Computed values

- reaction cyclo[CH2CH2CH2CH2CH2CH]* → cyclo[CH2CH2CH2CH2CHCH]* + H* on Si-terminated TiSi(210) (axes b < c < a): harmonic transition-state theory on rev-vdW-DF2 (remark: this method missed its lab check on barriers) log10 k$_f$(200 °C) in s⁻¹ 6.3, log10 k$_f$(300 °C) in s⁻¹ 7.6, log10 k$_f$(400 °C) in s⁻¹ 8.6, log10(k$_{rev}$/s⁻¹) at 300 °C, per site at unit coverages 8.0
- dehydrated a-SiO$_2$ surface carrying free OH groups (1.4 per nm²) alongside strained, exposed Si atoms, surface Si atom (bonded to 4 O, and to N of the adsorbate; 1.4 Å below the adsorbate-free surface's top heavy atom) beside intact adsorbed trimethyl(pyrrolidino)silane, coverage 0.69 per nm²: PBEsol ΔSCF on r2SCAN+rVV10 geometries (remark: its lab check passed, but had no case like this; one small patch, and a learned potential made the glass; the surface is metastable, as it has a lower form) Si 2p3/2 BE (vs. E$_{vac}$ of the adsorbate-free surface, one-point calibration to experiment) 108.81 eV, Si 2p3/2 core-level shift with respect to the substrate line 0.24 eV
- the gas-phase dissociation FeI2(CO)2 → FeI(CO)2 + I: ωB97M-V//ωB97X-D3(BJ) (remark: not checked against measurements; a ground state's spin is unsure) BDE at 0 K 2.03 eV
- reaction Al(CH3CH(CH3)O)(C2H5)2* → Al(CH3CH(CH3)O)(C2H5)* + C2H5* on Al-terminated Al3Ti(110): harmonic transition-state theory on RPBE//rev-vdW-DF2 (remark: no saddle, as the path falls straight to the products; a reactant or product has no intact minimum) log10(k$_{rev}$/s⁻¹) at 300 °C, per site at unit coverages 7.7
- the reaction cyclo[CCHCH2CH2CHCHCHCH]* → cyclo[CCHCH2CHCHCHCHCH]* + H* on Si-terminated IrSi(011) (axes b < a < c): harmonic transition-state theory on rev-vdW-DF2 (remark: this method missed its lab check on barriers) log10 k$_f$(200 °C) in s⁻¹ 3.1, log10 k$_f$(300 °C) in s⁻¹ 5.0, log10 k$_f$(400 °C) in s⁻¹ 6.3, log10(k$_{rev}$/s⁻¹) at 300 °C, per site at unit coverages 4.7
- NH$_3$* + O* → NH$_2$* + OH* on Ru(0001) (11.8 O/nm² precoverage), 1.02 nm² cell: RPBE//rev-vdW-DF2 (remark: not checked against measurements) reaction energy with each species adsorbed separately 0.99 eV
- 4H-SiC, vacancy–Cl defect pair (V$_{C}$–Cl$_{C}$), 4H polytype, charge +2, spin 1/2, on the quasi-cubic site of C and the quasi-cubic site of C, about C1 symmetry, nucleus: Cl with 3 Si at 2.23 to 2.29 Å, part of the defect, 3.59 Å from the atom with the most spin: PBEsol on HSE06 geometries ³⁵Cl quadrupole coupling constant 21.0 MHz, Voronoi atomic spin population ρ 0.000 electrons
- clean Si0.25Ge0.75(001)-2×1, band of the Si-Ge stretch of GeH3 bonded to Si (mixed with the motion of the slab's own bonds; one mode per cell) at the reacting site after the step GeH4(g) → GeH3* + H* (at the two atoms of one dimer (bare Si and bare Si)), 2.5 nm² cell: rev-vdW-DF2 (remark: the product may have lower forms) ω$_{harm}$ 402 1/cm
- amorphous In-Ga-Zn oxide (In:Ga:Zn = 3:1:2), O atom (bonded to 3 In and 1 Zn; 3.04 Å from the defect) at interstitial H (charge -1; as a hydroxyl; nearest metals Ga at 2.3 Å, In at 2.7 Å, In at 2.7 Å, Zn at 3.1 Å and In at 3.2 Å): r2SCAN (remark: such values missed their lab check; a learned potential made the glass; metals trap two of the electrons, and in HSE06 such forms are almost never as stable as charge +1; includes a lasting rearrangement of the glass) C_Q (e²qQ/h) of ¹⁷O 2.03 MHz, η$_Q$ 0.87
- uncovered (110) face of molybdenum, Ta atom (bonded to 5 N, and to 4 Mo of the surface) of intact adsorbed Ta(NMe2)5, coverage 0.89 per nm²: r2SCAN+rVV10 (remark: partly dissociated, with a bond stretched by over 18%; at best metastable, as a reacted form is lower) shortest Ta–N bond length 2.05 Å, maximum Ta–N bond length 2.51 Å, shortest Ta–Mo_surf bond distance 2.87 Å, longest Ta–Mo bond length to the surface 3.41 Å, vertical position with respect to the top non-H surface atom prior to adsorption 2.6 Å
- *HfI$_2$ + *H → *HfI + *HI over Si-terminated HfSi(210) (cell axes b < c < a): rev-vdW-DF2 (remark: the saddle is only one stage's, and another may be higher; DFT didn't follow the whole path) length of the breaking Hf-I bond in the transition state 3.51 Å, length of the forming I-H bond in the transition state 1.71 Å, rigid-slab imaginary frequency at the first-order saddle point, given as a positive number 28 1/cm, Bader charge on the adsorbate in the transition state (net) 0.17 e, ZPE correction to the forward barrier -0.04 eV
- gas-phase electron–WOF$_4$(AsH$_3$) collision process yielding the WF$_4$(AsH$_3$)⁺ fragment ion, a neutral O atom and 2 free electrons: r2SCAN-D4//ωB97X-D3(BJ) (remark: not checked against measurements) thermochemical reaction threshold ΔE(0 K) 15.00 eV
- dangling bond of N3≡Ga• type near the SiO$_2$ interface with both polar faces of GaN, 0.7 Å into the GaN from interface 1, the Ga face, (0001), of GaN against SiO2, total charge 0, reaction: among the atoms of Ga• + HF, a step that breaks N-Ga, Ga-F and O-H and forms Ga-H, Ga-F and Ga-O: RPBE (remark: one path at one site in one model; not checked against measurements) reaction energy 1.41 eV
- antiperovskite Sc$_3$InN, r2SCAN structure: r2SCAN + spin-orbit coupling + Boltzmann transport with a constant mean free path (remark: not checked against measurements) three-axis average of the transverse orbital MR at a field-mean free path product of 100 T nm 0.18 %, three-axis average of the transverse orbital MR at a field-mean free path product of 1000 T nm 9.4 %, orbital contribution to the longitudinal magnetoresistance at Bλ = 100 T nm, averaged over x, y and z 0.022 %, orbital contribution to the longitudinal magnetoresistance at Bλ = 1000 T nm, averaged over x, y and z 0.79 %
- initially bare anatase TiO2(101), after adsorbing 1.7 HCl per nm², 1.16 nm² cell: r2SCAN+rVV10 change in vacuum level on surface modification, aligned to the potential in the slab interior 0.45 eV
- PI(g) + e⁻ → P(g) + I⁻(g): PBE0-D3(BJ)//ωB97X-D3(BJ) (remark: not checked against measurements) thermochemical reaction threshold ΔE(0 K) -0.63 eV
- slab model of the antipolar orthorhombic Pbca HfO$_2$ (100) surface (free-standing, 6 cation layers), indexed on a 10.0 × 5.2 × 5.0 Å cell, with 1 × (O added as a peroxide) on each face per 26 Å² cell: r2SCAN+rVV10 (remark: not checked against measurements; the k-mesh can miss a band edge) IP (average of both sides) 7.31 eV, electron affinity averaged over both surfaces 3.01 eV, calculated E$_{gap}$ (counting any surface states) 4.30 eV
- O vacancy near the interface of SiO$_2$ on a Si$_{0.5}$Ge$_{0.5}$(001) layer strained to the Si lattice, 2.7 Å into the amorphous SiO2 from interface 1, at a site bonded to 2 Si: HSE06 (remark: one site in one model; one charge is only metastable; not converged with the cell's size; this method missed its lab check) offset ΔQ of the potential energy minima in the configuration coordinate diagram, +2/+1 4.0 amu^½ Å
- cubic intermetallic CoAl (space group No. 221), isolated [111] wire in vacuum, 1.26 nm in diameter,, 54 atoms per repeat, as Al27Co27: r2SCAN on rescaled PBEsol geometries (remark: not checked against measurements) formation energy per atom relative to the parent bulk crystal at 0 K 0.583 eV/atom, effective surface energy γ$_{eff}$ at 0 K (excess energy per nominal area) 2.61 J/m^2
- SiH$_3$SiH* → SiH$_3$* + SiH* on TiSi$_2$(021) (C49, Si-term., a < c < b): harmonic transition-state theory on RPBE//rev-vdW-DF2 log10 k$_f$(200 °C) in s⁻¹ 9.1, log10 k$_f$(300 °C) in s⁻¹ 9.9, log10 k$_f$(400 °C) in s⁻¹ 10.4, log10(k$_{rev}$/s⁻¹) at 300 °C, per site at unit coverages 3.4
- wurtzite BeO (space group No. 186), vanadium incorporated on the Be sublattice: DD-RSH-CAM V–O nearest-neighbour bond length for charge -3 1.99 Å, off-center displacement of V (charge state -3) 0.19 Å, V–O nearest-neighbour bond length for charge -4 2.03 Å, off-center displacement of V (charge state -4) 0.10 Å
- self-trapped holes (a peroxide at charge +2) in amorphous InGaZnO4 of low density (4.75 g/cm³), on atoms within a few Å of an O site at the top of the valence band, originally bonded to Zn at 1.85 Å, Zn at 1.91 Å, In at 2.08 Å, Fermi level at the conduction band minimum, against the perfect film: HISS (remark: a learned potential made the glass; not checked against measurements, and a related check on crystals missed; one site in one model; includes a lasting rearrangement of the glass) energy required to form the defect in charge state +2 4.95 eV
- amorphous phase of In-Ga-Zn-O with 5:1:3 cation stoichiometry, O atom (bonded to 1 In and 2 Ga; 2.95 Å from the defect) at an O vacancy (charge 0; the missing O was bonded to 2 In, 1 Ga and 1 Zn; nearest metals Ga at 1.8 Å, In at 2.1 Å, In at 2.1 Å, Zn at 2.5 Å and Ga at 3.5 Å): LAK on r2SCAN geometries (remark: such values missed their lab check; a learned potential made the glass) C_Q (e²qQ/h) of ¹⁷O 5.19 MHz
- gaseous acnac, name: the neutral radical of the 4-methylamino-3-penten-2-onato ligand: ωB97M-V without VV10//ωB97X-D3(BJ) magnitude of the dipole moment 1.33 D